{"formula": "amorphous InGaZnO4 of low density (4.75 g/cm³)", "case": "O atom (bonded to 2 In and 2 Zn; 3.27 Å from the defect) at an O vacancy holding one H (charge +1; as H on metal; the missing O was bonded to 3 In; nearest metals In at 2.0 Å, In at 2.2 Å, In at 2.3 Å, Ga at 3.2 Å and Zn at 3.6 Å)", "xc": "HSE06 on r2SCAN geometries", "remark": "such values missed their lab check; a learned potential made the glass", "¹⁷O quadrupolar coupling constant C_Q [MHz]": -3.12}